OH-terminated α-cristobalite SiO2(101) bearing 4.9 single Si–OH groups per square nanometer, surface O atom (bonded to H and Si, and to Hf of the adsorbate; level with the adsorbate-free surface's top heavy atom) beside the adsorbed product of the step Hf-O-H* + ZnEt2 → Hf-O-ZnEt* + C2H6 (earlier: HfCl4 binds at O-H and loses Cl as HCl, then H2O replaces the grafted group's Cl with OH, releasing HCl (three times)), adsorbed at a surface density of 0.61 × 10¹⁴ per cm² by r²SCAN ΔSCF on r²SCAN+rVV10 geometries (remark: its lab check passed, but had no case like this; the product may have lower forms) -> oxygen 1s ionisation energy referred to the adsorbate-free surface's vacuum level after calibration against a single measured line 539.57 eV, O 1s relative binding energy (substrate line set to zero) 1.60 eV, O 1s core-level shift excluding final-state screening, relative to the same line of the substrate 1.37 eV, final-state term of ΔE_B(O 1s) relative to the substrate peak 0.23 eV